crystal & space group & system & functional & remark & result & measured \\
\hline
Ga3 P2 Si5 & R3m, #160 & - & DFT (PBEsol) & - & mean linear thermal expansion at 300 K in the full quasi-harmonic approximation by PBEsol 2.6 10⁻⁶/K; share of the other modes' expansion at 300 K that stiffening modes cancel, by PBEsol 51 % & - \\
N4 Na1 Nb1 Zr2 & Cmmm, #65 & - & r2SCAN meta-GGA & - & volume 11.7 Å³ per atom & - \\
Si8BAs & P1 & compare: mixture & RPBE against the same mixture & - & energy in RPBE above the mixture of its competing phases 48 meV per atom & - \\
Rh3 Zn1 & I4/mmm, #139 & - & r2SCAN meta-GGA & - & density 11.43 g/cm³; energy above competing phases 16 meV/atom; cohesive energy 4.65 eV/atom; states at Fermi level 0.65 per eV per atom & - \\
Al2 Ga6 Sr1 & P4/mmm, #123 & - & r2SCAN+rVV10 & - & density 5.45 g/cm³; cohesive energy 3.22 eV/atom; states at Fermi level 0.371 per eV per atom & - \\
Ca2Mg3Ag & P63/mmc & - & r2SCAN meta-GGA & - & share of sunlight that a flat surface absorbs 21 %; plasmonic quality −ε1/ε2 at 300 nm 0.64; reflectance at 300 nm 42 %; transmittance of daylight through a film 10 nm thick 47 % & - \\
Li1 Mo1 O3 & Imm2, #44 & - & DFT (PBEsol) & - & volume 10.3 Å³ per atom & - \\
Cd2SbI & I-42d & carriers: electrons & a calculation of masses (PBEsol's bands fitted to HSE06's, with spin-orbit coupling) & - & electron mass in HSE06, in the lightest direction 0.12 mₑ; electron mass in HSE06, in the heaviest direction 0.12 mₑ; density-of-states mass of the electrons in HSE06 0.11 mₑ; assured density-of-states mass of the electrons in HSE06 0.11 mₑ; complexity factor of the electrons in HSE06 0.9; assured complexity factor of the electrons in HSE06 0.9 & - \\
magnesium indium selenide & R$\bar{3}$m, #166 & - & r2SCAN+rVV10 & - & lowest optical vibration at Γ 27 cm⁻¹; highest vibration at Γ, with the longitudinal shift 291 cm⁻¹ & - \\
Ba1 Pb1 Se2 & R$\bar{3}$m, #166 & - & r2SCAN+rVV10 & - & mean electron effective mass 0.28 electron masses & - \\
Al1 Ga1 La2 O6 & R$\bar{3}$, #148 & - & r2SCAN meta-GGA & - & density 6.89 g/cm³; energy above competing phases 4 meV/atom; cohesive energy 6.42 eV/atom & - \\
Cu1 K1 La2 S3 Se1 & Cmcm, #63 & element: K & PBEsol, harmonic & - & root-mean-square displacement of K along one axis at 298 K by PBEsol 0.170 Å & - \\
Fe1 H2 Nb2 & I4/mmm, #139 & - & r2SCAN meta-GGA & - & largest atomic moment 2.21 μB; magnetisation 0.00 T; size of the spin polarisation at Fermi level 0.0 %; lead of parallel spins over the best other order -5 meV per magnetic atom & - \\
Al2 Hg1 O4 & Fd$\bar{3}$m, #227 & - & r2SCAN+rVV10 & - & volume 10.7 Å³ per atom & - \\
Li2CoRhO4 & Pm & no spin & r2SCAN+U & - & volume 8.9 Å³ per atom & - \\
copper(I) chloride & F$\bar{4}$3m, #216 & - & B3LYP & - & computed least direct gap 2.57 eV; density 3.86 g/cm³ & band gap 3.43 eV (zincblende, 4.2 K, direct), density 4.14 g/cm³ (nantokite, measured specific gravity) \\
Ra3 S1 Se3 Sn1 & Cmc2$_1$, #36 & - & r2SCAN+rVV10 & - & formation energy -1.84 eV per atom & - \\
Bi1 In1 Tl1 & Imm2, #44 & - & r2SCAN meta-GGA & - & density 9.43 g/cm³; cohesive energy 2.23 eV/atom; states at Fermi level 0.42 per eV per atom & - \\
Ge1 O4 W1 & Cc, #9 & - & r2SCAN+D4 with independent particles and r2SCAN+D4's gap, where absorption reaches 1 per μm & by direct transitions alone, 0.77 eV above the indirect gap & photon energy at which absorption reaches 1 per μm 1.99 eV & - \\
LaCuS2 & P3m1 & - & PBEsol, for one domain at 0 K & - & size of the longitudinal piezoelectric coefficient d along c 0.5 pC/N & - \\
Li1 Pb2 Rb1 Te3 & R3m, #160 & gap: own, wavelength: 589, thickness: 500 & r2SCAN+rVV10 with independent particles and r2SCAN+rVV10's gap, where absorption reaches 1 per μm & by direct transitions alone, 0.06 eV above the indirect gap & photon energy at which absorption reaches 1 per μm 1.79 eV & - \\
rhombohedral gallium fluoride & - & - & derived from ABINIT (r2SCAN) and from harmonic phonons (PBEsol) & - & harmonic heat capacity per volume at 298 K by PBEsol 2.94 MJ/(m³·K) & - \\
Ca3 Pb1 S4 & Cmmm, #65 & - & a calculation of effective masses (r2SCAN on HSE06's structure, without spin-orbit coupling) & - & hole mass in the lightest direction 0.471 mₑ; hole mass in the heaviest direction 7.368 mₑ; holes' distance to the next band at their edge 0.96 eV & - \\
In1 Sr3 & Fm$\bar{3}$m, #225 & - & r2SCAN, from the optical spectrum & - & plasma energy of the free electrons 2.81 eV & - \\